Calculated properties

HSE06 run on ZrCl2 (Pnma) finished: calculated energy band gap = 1.0 eV
r²SCAN+rVV10 run on RbAgCl4 (I4/mcm) finished: atomic volume = 30 Å³ per atom
HSE06 run on SnSrRa (Pnma) finished: calculated Eg (direct) = 0.45 eV
r²SCAN run on VO (Cmcm) finished: E_form = -2.2 eV per atom [lab value: VO (Fm-3m): formation enthalpy = -418 kJ/mol, or -2.166 eV/atom (298 K)]
r²SCAN+rVV10 run on LiCrS2 (P-3m1) finished: E_form = -1.3 eV per atom
r²SCAN run on MoHfP (P-62m) finished: atomic volume = 16 Å³ per atom
PBE run on Li4V2O7 (C2/m) finished: volumetric mass density = 2.22 g/cm³, energy relative to competing phases = -3 meV atom⁻¹, energy of cohesion = 5.40 eV per atom
r²SCAN+rVV10 run on Bi2YNaK2 (P-4m2) finished: magnetization M = 0.0 Bohr magnetons per atom